First-principles data

Carbon trapped by the titanium vacancy in TiSi2 [Cmcm, no. 63] (C coordination: 3 Si + 2 Ti) was studied in r2SCAN, where its shortest C-Si distance equals 1.88 Å, its shortest C-Ti distance equals 2.00 Å, its distance of C from the nearest ideal Ti site (an occupied one) equals 1.78 Å and its distance of C from the nearest vacated Ti site equals 2.8 Å.